Formula & Symmetry & Theory & Remark & Energy per atom referenced to the C2221 atomic arrangement [meV per atom] \\
\hline
In3PAs2 & C222 & PBEsol+D3(BJ) & doubtful: it includes the strain energy of another functional's geometry & 1.242 \\